hydroxylated α-cristobalite SiO$_2$(101) (single silanols, 4.9 OH/nm²), C atom (in C13H17HfO4; bonded to H, 2 C and Hf; C-C 1.41 to 1.42 Å, C-Hf 2.53 Å; one of 4 alike) of the adsorbed product of the step O-Hf(MeCp)2(OMe)* + O3 → O-Hf(MeCp)(OMe)(MeCpO3)* (earlier: Hf(MeCp)2Me(OMe) binds at O-H and loses Me as CH4), surface coverage 0.61 nm⁻²
functional: HSE06 ΔSCF on r2SCAN+rVV10 geometries
remark: its lab check passed, but had no case like this; the product may have lower forms
E$_B$(C 1s) (adsorbate-free surface E$_{vac}$ = 0, calibrated to one experimental line): 290.40 eV

bare Ru(0001), C atom (in C13H17HfO; bonded to H, 2 C and Hf, and to Ru of the surface; one of 2 alike) of reacted Hf(MeCp)2Me(OMe) (split into C13H17HfO (on Ru) and CH3 (on Ru)), coverage 0.63 per nm²
functional: r2SCAN ΔSCF on r2SCAN+rVV10 geometries
remark: its lab check passed, but had no case like this; other products may be lower
E$_B$(C 1s) (E$_F$ = 0, calibrated to one experimental line): 284.47 eV